formula; space group; theory; splitting of the top two valence bands [eV]
Ag2Hg7P8Br6; C2/m; DFT-r2SCAN; 0.46
C12H15F3N4O2Sn; P-1; r²SCAN+rVV10; 0.06
K2HfSi3O9; P63/m; DFT-r2SCAN; 0.00
cubic pyrochlore silver antimonate; -; DFT-r2SCAN; 0.00